First-principles data

At the r²SCAN on r²SCAN+rVV10 geometries level, an O atom (bonded to C and Si) of intact adsorbed Si(OEt)4 on clean monoclinic HfO2(-111) surface (areal coverage of 0.76 per square nanometer) shows an initial-state Bader charge of O (no core hole) of -1.39 e, an O Bader charge (core-hole state, incl. hole charge) of -0.80 e and a number of electrons gained by the adsorbate on core-hole formation from Bader analysis, which overestimates the charge transfer of 0.14.
At the r²SCAN+rVV10 level, the reaction Na-O + NH3 → Na-NH2 + H-O of one molecule with one Na-O bond in vitreous Na2Si2O5 (one 2.24-Å bond chosen as typical, the Na under attack bonded to 5 O, the departing O to 1 Si and 3 Na at 86°, 116° and 120° to that bond, in the reacted structure) (remark: a learned potential made the glass; other bonds change too; the attacked bond doesn't fully break) shows a separation between the Na under attack and the departing O of 2.43 Å, a Na(attacked)–N(molecule) distance of 2.26 Å, a distance between the N of the molecule and the transferred H of 3.92 Å and a leaving O–transferred H separation of 1.11 Å.
At the r²SCAN-D4//ωB97X-D3(BJ) level, the gas-phase dissociative ionization e⁻ + Ti(NHMe)(NMe2)3 → Ti(NHMe)(NMe2)2 + NMe2⁺ (rearranged) + 2 e⁻ (remark: not checked against measurements) shows a reaction threshold energy from thermochemistry at 0 K of 9.29 eV.
According to r²SCAN, an isolated 1.21 nm thick (110) slab of cubic metallic rhodium (Rh) (Fm-3m) (9 atomic planes, ordered array of 9.8 F adatoms per nm² on the upper surface) (remark: magnetic here, unlike the bulk, perhaps spuriously) has a separation of atomic planes 1 and 2 from the top after relaxation of 1.342 Å, a separation of atomic planes 2 and 3 from the top after relaxation of 1.301 Å and a separation of atomic planes 3 and 4 from the top after relaxation of 1.388 Å.